Computed values

CHGNet 0.3.0 (machine-learned potential) run on InGa3PAs3 (space group R3m), +3% uniaxial strain along [1-100], other dimensions held finished: elastic strain energy = 3.486 meV/atom, longitudinal stress in uniaxial tension (+) or compression (−) = 1.556 GPa
DFT-PBEsol run on cubic Fr₂AgGaF₆ (space group No. 225), biaxially strained by -0.75% in the (111) plane finished: elastic strain energy = 0.420 meV/atom, direction-averaged in-plane stress σip (positive for tension) = -0.524 GPa
r²SCAN+rVV10+SOC run on Sn2S3Te (space group P-3m1), +1% biaxial strain in the (0001) plane finished: elastic strain energy = 2.067 meV/atom, direction-averaged in-plane stress σip (positive for tension) = 1.274 GPa
SevenNet-l3i5 (machine-learned potential) run on R-Nb₂O₅, shear strain of +3.6% between the [010] and [001] directions finished: elastic strain energy = 2.565 meV/atom, shearing stress (τ) = 1.554 GPa
MACE-MPA-0 (machine-learned potential) run on monoclinic SiO₂ (space group No. 9), biaxially strained by +0.8% in the (010) plane finished: elastic strain energy = 0.552 meV/atom, direction-averaged in-plane stress σip (positive for tension) = 0.690 GPa
Tersoff (force field) run on orthorhombic GeSi₅ (space group No. 44), -2.25% [010] uniaxial strain, lateral dimensions fixed finished: elastic strain energy = 5.762 meV/atom, longitudinal stress in uniaxial tension (+) or compression (−) = -4.040 GPa
r²SCAN+D3(BJ) run on Zr4P2Se3S (space group Pm), -2.25% uniaxial strain along [100], other dimensions held finished: elastic strain energy = 5.689 meV/atom, longitudinal stress in uniaxial tension (+) or compression (−) = -3.782 GPa
MACE-MPA-0 (machine-learned potential) run on orthorhombic ordered Mg₀.₂Zn₀.₈Se₀.₂Te₀.₈ (space group No. 44), under uniaxial strain of +2.4% in the [001] direction finished: elastic strain energy = 1.698 meV/atom, longitudinal stress in uniaxial tension (+) or compression (−) = 0.798 GPa
r²SCAN+D4 run on NaCl-type GaN, biaxially strained by +3% in the (110) plane finished: elastic strain energy = 28.37 meV/atom, direction-averaged in-plane stress σip (positive for tension) = 15.54 GPa
DFT-r2SCAN run on SnSiO4 (space group Cmmm), -4.5% biaxial strain in the (001) plane finished: elastic strain energy = 65.56 meV/atom, direction-averaged in-plane stress σip (positive for tension) = -24.57 GPa
LC-ωPBE+SOC run on rhombohedral ordered Hg₀.₈Zn₀.₂Se₀.₄Te₀.₆ (space group No. 160), biaxially strained by -3% in the (11-20) plane finished: elastic strain energy = 16.56 meV/atom, direction-averaged in-plane stress σip (positive for tension) = -2.976 GPa
DFT (LDA) run on Pb3SeTe2 (space group Immm), +1% biaxial strain in the (001) plane finished: elastic strain energy = 1.977 meV/atom, direction-averaged in-plane stress σip (positive for tension) = 0.984 GPa
Stillinger-Weber (force field) run on rhombohedral ordered CdS₀.₅Se₀.₅ (space group No. 160), +3% biaxial strain in (0001), no Poisson relaxation finished: elastic strain energy = 19.90 meV/atom, direction-averaged in-plane stress σip (positive for tension) = 3.839 GPa
DFT-PBEsol run on trigonal Ga₂AlNP₂ (space group No. 156), biaxially strained by +1% in the (0001) plane finished: elastic strain energy = 2.080 meV/atom, direction-averaged in-plane stress σip (positive for tension) = 1.950 GPa
DFT (LDA) run on 3C-SiC (space group No. 216), shear strain of +2.25% between the [110] and [001] directions finished: elastic strain energy = 4.080 meV/atom, shearing stress (τ) = 5.665 GPa
DFT-PBEsol run on trigonal ScIn₂N₃ (space group No. 164), biaxially strained by -0.5% in the (0001) plane finished: elastic strain energy = 0.889 meV/atom, direction-averaged in-plane stress σip (positive for tension) = -2.144 GPa